Simulation summary

Crystal	System	Functional	Longest C–N bond in the adsorbed species [Å]
Al(CH3CH(CH2)CH3)(Me-amd) adsorbed on Al/Cu-terminated θ-CuAl2(101)	Me-amd: N,N'-dimethylacetamidinate	rev-vdW-DF2	1.48